DFT results

crystal & system & method & remark & result \\
\hline
wurtzite-structure Al0.75Sc0.25N with 2.08% of its cation sites occupied by Gd & 0 GPa, one Al35Sc12GdN48 quasirandom supercell, lowest of the unconstrained ferroelectric switching paths found, 48 formula units & DFT-PBEsol & not checked against measurements & transition-state energy for polarization switching, relative to the initial polar state 66.9 meV per formula unit \\
non-crystalline In–Ga–Zn oxide with [In]:[Ga]:[Zn] = 1:3:6 & Zn atom (neighbours O at 1.85, 1.91 and 2.02 Å; H at 1.76 Å; nearest metal Zn at 2.85 Å; 1.76 Å from the defect) at interstitial H (charge 0; as H on metal; nearest metals Zn at 1.8 Å, Zn at 1.8 Å, Ga at 2.4 Å, Ga at 2.7 Å and Zn at 3.0 Å) & LAK on r2SCAN geometries & a learned potential made the glass; the structure isn't a minimum in HSE06; this form is never the stable one in HSE06 & integrated s spin density within the atom's PAW sphere -0.011 electrons; p-electron spin moment of the atom within its PAW sphere 0.013 electrons; local d spin magnetization in the PAW sphere 0.058 electrons \\